First-principles data

## C15H16BrNO4 (#4)
r²SCAN+rVV10 results
hole effective mass along b: 6.3 m0
hole effective mass along [100]: 15 m0